Simulation summary

Crystal & System & Method & Remark & Initial-state O 1s core-level binding energy shift relative to the O average in the defect-free film [eV] & Initial-state chemical shift of the O 1s XPS binding energy from the same atom's defect-free value [eV] \\
\hline
amorphous InGaZnO$_4$ with a low mass density of 5.53 g cm⁻³ & O atom (bonded to 1 In, 1 Ga and 1 Zn; 3.43 Å from the defect) at interstitial H (charge -1; as H on metal; nearest metals Zn at 1.7 Å, Zn at 1.7 Å, Ga at 3.3 Å, Zn at 3.5 Å and In at 3.7 Å) & r2SCAN & not checked against measurements; a learned potential made the glass; usually not the lowest form at this charge; without the cell's charged background, about 0.2 eV higher per unit of positive charge; with the core hole its sign may differ & -0.18 & 0.08 \\
a-InGaZnO (In:Ga:Zn = 1:2:1) & O atom (bonded to 2 Ga and 1 Zn; to 3 Ga without the defect; 2.59 Å from the defect) at an O vacancy holding one H (charge -1; as H on metal; the missing O was bonded to 3 Ga; nearest metals In at 1.6 Å, Zn at 1.7 Å, In at 2.6 Å, Ga at 2.7 Å and Zn at 3.9 Å) & r2SCAN & not checked against measurements; a learned potential made the glass; metals trap two of the electrons, and in HSE06 such forms are almost never as stable as charge +1; without the cell's charged background, about 0.2 eV higher per unit of positive charge; with the core hole its sign may differ & -0.19 & -0.33 \\